Task: estimate the r²SCAN result for cubic Ca-Ir-Ga compound Ca4IrGa12 (Im-3m).
Answer: elastic constant (C11) 111 GPa, elastic constant (C12) 44.8 GPa and elastic constant (C44) 30.4 GPa

Q: What does r²SCAN give for trigonal SrAlOsO6 (strontium aluminum osmium oxide) (P312)?
A: The net moment is 0.0 μB per atom.

Q: What does HSE give for triclinic C14H13IN2O3 (P-1)?
A: The theoretical band gap is 3.1 eV.

Task: estimate the r²SCAN result for hexagonal Y-Cu-Ga-Sn compound Y3CuGa3Sn2 (P-62m).
Answer: field gradient Vzz (Y) 1.88 ×10²¹ V/m², field gradient's asymmetry (Y) 0.44, field gradient Vzz (Cu) -2.49 ×10²¹ V/m², field gradient's asymmetry (Cu) 0.00, quadrupole coupling size (Cu) 13.2 MHz and highest NQR line (Cu) 6.62 MHz

Q: What does r²SCAN give for Sc3Ni4 (R-3)?
A: The interband ε2 (3 eV) is 14 and the interband ε2 (5 eV) is 8.0.

Q: What does r2SCAN+rVV10 give for triclinic C8H16Cl6O5Re2 (P-1)?
A: The net moment is 0.0 μB per atom.

Q: What does r2SCAN+rVV10 give for monoclinic InSb3Se6 (P21/m)?
A: The nearest neighbours (Sb–Se) is 2.59 Å and the nearest neighbours (In–Se) is 2.70 Å.

Task: estimate the HSE result for ThGe (Fm-3m).
Answer: theoretical band gap 0.0 eV